Calculated properties

CsPbInBr5Cl (P1, No. 1), pressurized to 3 GPa by hybrid DFT (HSE06) -> calculated minimum direct band gap 3.603 eV, harmonic mean of the directional hole effective masses 1.290 m₀